Simulation summary

DFT (r2SCAN) run on YMoO₃ (yttrium molybdenum oxide) [#62], start: r²SCAN finished: starting DFT (r2SCAN) gap for G0W0 = 1.69 eV